- CH$_2$CHCH on a C54 TiSi$_2$(131) surface terminated by both Si and Ti atoms (indexed with a < b < c): rev-vdW-DF2 net Bader charge on the adsorbate -1.27 e, work function change on adsorption (one adsorbate per 1.11 nm²) -0.12 eV, highest harmonic wavenumber of the adsorbate 3134 cm-1
- a free-standing (010) film of 4 cation layers cut from non-polar orthorhombic (Pbcn) Hf0.5Zr0.5O2, indexed on a 4.9 × 5.7 × 5.2 Å cell, Hf and Zr in alternate planes, bare: r2SCAN+rVV10 (remark: the same calculation in HSE06 missed its lab check; the k-mesh can miss a band edge) ionisation energy (from the bulk band edge, face with the higher vacuum level) 7.98 eV, ionisation energy (from the bulk band edge, face with the lower vacuum level) 7.81 eV
- step in which adsorbed CH$_2$CHCCH and adsorbed O react to give adsorbed CHCHCCH and adsorbed OH on Ru(10$\bar{1}$5): RPBE//rev-vdW-DF2 activation barrier from the separately adsorbed reactants 1.63 eV
- gaseous CFBr, name: bromofluoromethylene: ωB97M-V//ωB97X-D3(BJ) ground-state spin multiplicity 1
- gas-phase dissociation SnH3(SMe)⁻ → SnH3 + SMe⁻: ωB97M-V//ωB97X-D3(BJ) (remark: not checked against measurements) dissociation energy at 0 K 1.26 eV
- 2-atom tungsten cluster on the α-cristobalite SiO$_2$(101) surface functionalized with 4.9 Si-CH$_3$ groups/nm², lowest-energy structure found, unreacted with the surface: r2SCAN+rVV10 (remark: this method missed its lab check) energy per atom relative to the bulk metal 6.11 eV, binding energy per atom against free atoms (positive if bound) 2.24 eV
- bare W(100), one impact of a neutral 8 eV He atom, incident along the normal, on a line that passes 1.41 Å from W at the top and 1.74 Å from W at the top, slab at 0 K, at the moment of the greatest force on the projectile: PBEsol on r2SCAN geometries (remark: not checked against measurements; one trajectory, not a mean) potential energy (relative to the slab at rest and the projectile far away) 6.43 eV
- hydrogen interstitial defect in a-In-Zn-O, In/Zn = 1/1, charge +1 (hydroxyl), O–Zn bond lengths 1.97 and 2.02 Å, O–In 2.46 Å, H to next O 1.94 Å: r2SCAN meta-GGA (remark: a learned potential made the glass; this method's wavenumbers just missed their lab check) harmonic O-H stretch wavenumber 3490 cm-1, O-H bond length 0.977 Å, Bader charge of H 0.60 e
- gas-phase dissociative electron attachment e⁻ + GeMe3(NCO) → GeMe3⁻ + NCO: ωB97M-V//ωB97X-D3(BJ) (remark: not checked against measurements) thermochemical threshold energy at 0 K 3.30 eV
- hcp Ru(0001) / 14.3 O atoms per nm² / CsCl-type RuAl(110) junction, stacking listed from the bottom, 15:8 coincidence supercell, up to 2% strain, close-packed rows aligned: RPBE (remark: the same calculation in r2SCAN missed its lab check; an idealized interface; a lower structure may exist) work of separation (at the weakest cut) 2.25 J/m²
- tetragonal (P4mm) BaTiO$_3$(001) sandwiched between RuO$_2$-terminated SrRuO$_3$(001) electrodes under short-circuit conditions, BaO-terminated film of 17 cation planes under -3% biaxial strain, cubic perovskite SrRuO$_3$ electrodes coherently strained to the film, sharp interfaces, monodomain: RPBE on r2SCAN+rVV10 geometries (remark: the same calculation in HSE06 missed its lab check; sensitive to the k-mesh; sensitive to spin; carriers spilled into the film in r2SCAN+rVV10, so barriers and fields reflect a pinned band edge, not the interface) electron barrier (interface that the polarization points away from) 1.06 eV, electron barrier (interface that the polarization points toward) -0.24 eV, hole barrier (interface that the polarization points away from) 0.90 eV, hole barrier (interface that the polarization points toward) 2.20 eV
- a-HfO$_2$ with a surface OH coverage of 6.7 per nm², reaction [C4H12NSi]* + Ru(tmm)(CO)3 → [C4H12NSi]Ru(tmm)(CO)2* + CO (Ru(tmm)(CO)3 = tricarbonyl(trimethylenemethane)ruthenium) at a full inhibitor layer of bis(dimethylamino)dimethylsilane (bound by SiMe2(NMe2)2 + H* → SiC4H12N* + C2H7N; 1.7 per nm²), surface cell area 1.19 nm², p = 10 Pa: transition-state theory on r2SCAN+rVV10 (remark: not checked against measurements; an unconfirmed saddle; one patch of a glass that a learned potential made; with estimated vibrations) log10 of the net rate per site in s⁻¹, ignoring competing reactions (150 °C) -19.8, log10 of the net rate per site in s⁻¹, ignoring competing reactions (250 °C) -16.1, log10 of the net rate per site in s⁻¹, ignoring competing reactions (350 °C) -13.6
- CoSi (cobalt monosilicide) in P2$_1$3, C diffusing interstitially: r2SCAN+rVV10 + harmonic transition-state theory on rescaled r2SCAN geometries and vibrations (remark: not checked against measurements; most of the impurity would be trapped at vacancies, so a measured diffusivity would be lower) log10 of the diffusivity in m²/s (100 °C) -14.9, log10 of the diffusivity in m²/s (400 °C) -11.2, log10 of the diffusivity in m²/s (800 °C) -9.5, activation energy of diffusion (Arrhenius slope at 400 °C) 0.61 eV, log10 of the diffusion prefactor D0 in m²/s (400 °C) -6.6
- gaseous SnMe3(NC4H8), name: trimethyl(pyrrolidino)tin: B2GP-PLYP-D3(BJ)//ωB97X-D3(BJ) (remark: not checked against measurements) vertical ionization energy 7.56 eV, adiabatic ionization energy 6.76 eV
- an isolated pair of neutral Na and Rh atoms, lowest electronic state found, classical scattering by the repulsive part of the potential, by centre-of-mass energy: scalar-relativistic LDA (remark: not checked against measurements) momentum-transfer cross section (at 100 eV) 3.29 Å², momentum-transfer cross section (at 300 eV) 1.96 Å², momentum-transfer cross section (at 1000 eV) 0.979 Å², momentum-transfer cross section (at 3000 eV) 0.464 Å²
- gas-phase reaction GeCl3(dmae) → GeCl3 + dmae, dmae: 2-dimethylaminoethoxo: ωB97M(2)//PBE0-D3(BJ) (remark: not checked against measurements) bond dissociation enthalpy at 298 K 384.2 kJ/mol
- gas-phase dissociation InH(OtBu) → In(OtBu) + H: B2GP-PLYP-D3(BJ)//ωB97X-D3(BJ) (remark: not checked against measurements) bond dissociation energy at 0 K 0.74 eV
- NiSi$_2$ (nickel disilicide) in Fm$\bar{3}$m, Si-on-Ni antisite defect (Si$_\text{Ni}$): r2SCAN + dilute-defect thermodynamics (remark: not checked against measurements; which defect holds an off-stoichiometry is unsure) effective (Arrhenius) formation energy at 300 °C (stoichiometric crystal) 0.74 eV, effective (Arrhenius) formation energy at 300 °C (0.2 at.% excess Ni) 2.09 eV, effective (Arrhenius) formation energy at 300 °C (0.2 at.% excess Si) -0.13 eV
- N on O's site in amorphous In-Zn oxide (In:Zn = 5:1), mean over sites: HSE06 hybrid DFT (remark: a learned potential made the glass; not checked against measurements, and a related check on crystals missed; the RPA puts such levels lower in energy) transition level below conduction band (+1/-1) 0.11 eV
- BHCl(ads) on Ir(111): r2SCAN+rVV10//rev-vdW-DF2 (remark: the same calculation in rev-vdW-DF2 missed its lab check) formation energy (against BH3(g), HCl(g) and H2(g)) -2.75 eV
- 4H-SiC in P63mc, vacancy on C's site, 4H polytype, quasi-cubic (k) C site, charge +2, no free-carrier scattering, 1e20 defects/cm³, averaged over directions: r2SCAN + T-matrix and Boltzmann transport (remark: this method missed its lab check on dopants that give free carriers; the defect's scattering is probably a little low; a lower structure may have been missed; this charge state may not be the stable one) reduction of the lattice thermal conductivity at 300 K 56 %, added thermal resistivity at 300 K 3.0 m K/kW
- low-density amorphous InGaZnO$_4$ (5.53 g/cm³), O atom (bonded to 2 Ga and 1 Zn; 2.80 Å from the defect) at an O vacancy holding one H (charge -1; as H on metal; the missing O was bonded to 3 In and 1 Ga; nearest metals Ga at 2.0 Å, In at 2.2 Å, In at 2.3 Å, In at 2.7 Å and In at 3.0 Å): HSE06 on r2SCAN geometries (remark: such values missed their lab check; a learned potential made the glass; metals trap two of the electrons, and in HSE06 such forms are almost never as stable as charge +1) quadrupole coupling C_Q of ¹⁷O 5.09 MHz
- the reaction CH3CH2C* → CH3CHC* + H* on Al-terminated Al3Ta(110): harmonic transition-state theory on rev-vdW-DF2 (remark: this method missed its lab check on barriers) log10 of the forward rate constant in s⁻¹ (200 °C) 2.4, log10 of the forward rate constant in s⁻¹ (300 °C) 4.2, log10 of the forward rate constant in s⁻¹ (400 °C) 5.4, log10 of the backward rate constant in s⁻¹ (300 °C, per site at unit coverages) 7.1
- (001)-(2×2) surface of In$_{0.5}$Ga$_{0.5}$P, hydrogen-terminated away from the reaction site, reaction CH3* → CH3(g) (desorption of a radical) at a surface P atom, one H on each dimer, a neighbouring P bears H, 1.28 nm² cell: rev-vdW-DF2//r2SCAN+rVV10 (remark: not checked against measurements; one random arrangement of the alloy) desorption energy 3.12 eV